alpha-quartz SiO2 (space group P3221), S on O's site next to Sn on Si's site, net spin 0 μB at charge 0 and 1 μB at charge -1 by HISS (remark: one vibration describes it poorly; such values missed their lab check) → HR factor, q = 0, starting at the q = -1 geometry 84, effective phonon energy ħΩ in charge state 0, along the 0/-1 configuration coordinate 20 meV, HR factor, q = -1, starting at the q = 0 geometry 67, effective phonon energy ħΩ in charge state -1, along the 0/-1 configuration coordinate 25 meV, PL band width W(0 K) for hole capture by the -1 state 0.61 eV